First-principles data

GeS$_{2}$ in the amorphous state, reaction Ge-S + HBr → Ge-Br + H-S of one molecule with one Ge-S bond, in the product structure for one 2.21 Å bond of the attacked GeS4 unit, selected for low transition-state energy, the leaving S bridging 2 Ge at an angle of 99° | r2SCAN+rVV10 (remark: a learned potential made the glass; the attacked bond doesn't fully break) | distance of the departing sulfur atom from the attacked germanium atom 2.44 Å | distance of the molecule's bromine atom from the attacked germanium atom 2.51 Å | separation of the migrating hydrogen from the molecule-derived bromine 2.81 Å | interatomic distance between the departing S and the migrating H 1.35 Å